DFT results

Ag₂Cs₂HfSSe₃ in P1, triclinic
functional: DFT-PBEsol
mean electron mass: 0.31 electron masses

AsCu₂GaSe₄ in I-42m, tetragonal
functional: PET-OMat-S (machine-learned potential)
volume: 23.8 Å³ per atom

intermetallic PdAuCu in I4mm, tetragonal
functional: EAM (force field)
remark: doubtful: it relaxed to a cell whose proportions differ from the given one's by over 8%
elastic constant C44: 66.19 GPa
Poisson's ratio (Hill average): 0.383
longitudinal speed of sound in a polycrystal: 3.829 km/s
transverse speed of sound in a polycrystal: 1.669 km/s
elastic Debye temperature: 229.5 K

Ta2MoN3 in R32
functional: PET-MAD-S 1.6 (machine-learned potential)
energy of formation: -1.05 eV per atom

intermetallic Fe₂RuCo₃Ga₆ in C2/m, monoclinic
functional: SOGGA11
energy of formation: -0.20 eV per atom

chromium boride (CrB₄) in Immm, orthorhombic, +1.6% biaxial strain in the (001) plane
functional: PET-OMAD-S (machine-learned potential)
energy relative to the unstrained cell: 6.538 meV/atom
mean in-plane stress, positive in tension: 8.703 GPa

Cl₂FY in P6₃/mmc, hexagonal
functional: HSE06+D3
theoretical smallest direct gap: 5.934 eV

Cu3As in P6322
functional: MACE-MPA-0 (machine-learned potential)
energy of formation: 0.17 eV per atom
observed: Cu3As (phase not stated): formation enthalpy -11.715 kJ/mol (298.15 K)